Calculated properties

Calculations on the Σ97 (940)[001] symmetric tilt grain boundary in fcc Al with r²SCAN + Landauer transport (remark: this method missed its lab check) yield a specific resistance of 0.415 fΩ m², a R̄ of 37.0 % and a Landauer G/A of 0.8924 ×10¹⁵ S/m². With LAK + Landauer transport, we obtain for the asymmetric 60° grain boundary (0 -1 3)/(3 -2 3) in D023 Al3Zr (remark: the same calculation in r2SCAN missed its lab check on pure metals' clean boundaries; a form of nearly equal energy has another resistance) a specific resistance of 2.34 fΩ m², a 1 − T̄ for electrons incident from the (0 -1 3) grain (T̄ = mean transmission probability) of 47.5 %, a 1 − T̄ for electrons incident from the (3 -2 3) grain (T̄ = mean transmission probability) of 51.0 % and a Landauer G/A of 0.2111 ×10¹⁵ S/m². Calculations on the bcc W(110) / C11b MoSi2(110) junction (listed from the bottom up, matched at 10:4 surface cells, strained by up to 0.6%, each crystal's close-packed rows turned from the last one's by 4°) with PBEsol + Landauer transport (remark: the same calculation in r2SCAN missed its lab check on sharp joins of pure metals; an idealized interface; sensitive to the cell, as the crystal has few channels) yield a specific resistance of 10.8 fΩ m², a mean electron reflectance for upward incidence from the lower W of 92.7 %, an average reflection probability of electrons arriving from the overlying MoSi2 of 46.5 % and a Landauer G/A of 0.06437 ×10¹⁵ S/m². With r²SCAN + Landauer transport, we obtain for the Σ49 (9-14)[11-2] symmetric tilt grain boundary in bcc Mo (remark: this method missed its lab check) a specific resistance of 0.853 fΩ m², a R̄ of 50.9 % and a Landauer G/A of 0.5974 ×10¹⁵ S/m². With r²SCAN + Landauer transport, we obtain for the fcc Rh(111) / 4 atomic planes of CsCl-type NiAl(110) / fcc Rh(111) junction (listed from the bottom up, matched at 13:7:13 surface cells, strained by up to 1%, close-packed rows parallel, the two leads twinned) (remark: this method missed its lab check on sharp joins of pure metals; an idealized interface; it has moments that may be an artifact) a specific resistance of 1.09 fΩ m², a R̄ of 70.6 % and a Landauer G/A of 0.6495 ×10¹⁵ S/m². Calculations on the Σ57 (227)[1-10] symmetric tilt grain boundary in fcc Ir with LAK + Landauer transport (remark: the same calculation in r2SCAN missed its lab check; may include another fault beside the boundary) yield a specific resistance of 0.449 fΩ m², a R̄ of 47.5 % and a Landauer G/A of 1.059 ×10¹⁵ S/m². With r²SCAN + Landauer transport, we obtain for the asymmetric 40.5° grain boundary (5 -14 3)/(-5 -13 6) (Σ23) in L12 Al3Sc (remark: this method missed its lab check on pure metals' clean boundaries) a specific resistance of 1.70 fΩ m², a 1 − T̄ for electrons incident from the (5 -14 3) grain (T̄ = mean transmission probability) of 49.6 %, a 1 − T̄ for electrons incident from the (-5 -13 6) grain (T̄ = mean transmission probability) of 49.2 % and a Landauer G/A of 0.2905 ×10¹⁵ S/m². Calculations on the fcc Al(111) / Si-terminated fluorite CoSi2(111) junction (listed from the bottom up, matched at 7:4 surface cells, strained by up to 0.3%, each crystal's close-packed rows turned from the last one's by 19°) with r²SCAN + Landauer transport (remark: this method missed its lab check on sharp joins of pure metals; an idealized interface) yield a specific resistance of 1.71 fΩ m², a mean electron reflectance for upward incidence from the lower Al of 73.1 %, an average reflection probability of electrons arriving from the overlying CoSi2 of 55.0 % and a Landauer G/A of 0.3740 ×10¹⁵ S/m². With r²SCAN + Landauer transport, we obtain for the C11b MoSi2(110) / 4 atomic planes of hcp Ti(0001) / C11b MoSi2(110) junction (films in order from the bottom, supercell of 3/7/3 surface cells, strained ≤ 0.6% to match, close-packed rows of each film at 19° then 19° to those of the film below) (remark: this method missed its lab check on sharp joins of pure metals; an idealized interface; sensitive to the cell, as the crystal has few channels) a specific resistance of 23.5 fΩ m², a R̄ of 72.7 % and a Landauer G/A of 0.03094 ×10¹⁵ S/m². Calculations on the Σ35 (513)[11-2] symmetric tilt grain boundary in fcc Ag with PBEsol + Landauer transport (remark: the same calculation in r2SCAN missed its lab check) yield a specific resistance of 0.102 fΩ m², a R̄ of 8.27 % and a Landauer G/A of 0.8141 ×10¹⁵ S/m². Calculations on the twin boundary in TaN (WC-type, twin plane (10-11)) with PBEsol + SOC + Landauer transport (remark: the same calculation in r2SCAN missed its lab check on pure metals' clean boundaries; sensitive to the cell, as the crystal has few channels; may not be converged) yield a specific resistance of 118 fΩ m², a R̄ of 66.1 % and a Landauer G/A of 0.005593 ×10¹⁵ S/m². Calculations on the Ru(0001) (A3)/Ir(111) (A1) heterojunction (listed from the bottom up, strained by up to 0.3%, each crystal's close-packed rows turned from the last one's by 22°) with PBEsol + Landauer transport (remark: the same calculation in r2SCAN missed its lab check; an idealized interface) yield a specific resistance of 0.658 fΩ m², a mean electron reflectance for upward incidence from the lower Ru of 50.7 %, a mean reflection coefficient for electrons arriving from the top Ir layer of 57.3 % and a Landauer G/A of 0.8209 ×10¹⁵ S/m².